B3LYP-D4/C-PCM with no outer waters gives aqueous [Ag(CH2N5)2]⁻ (linear, singlet, ligand bound by 2 ring N; ligand, in any protonation state: 5-aminotetrazolate) a N-H bond length of the most positive H of 1.017 Å, a zero-point energy of 276.5 kJ/mol and a coordination number of Ag of 2.